{"compound": "trigonal Be₂CdMgSe₄", "space_group": "P3m1", "method": "GGA-PBEsol", "hole eff. mass (directional harmonic avg.) [m_e]": 0.402, "Hill shear modulus [GPa]": 18.37, "VRH-averaged elastic modulus E [GPa]": 49.92, "single-crystal elastic constant C11 [GPa]": 85.30, "single-crystal elastic constant C12 [GPa]": 39.05}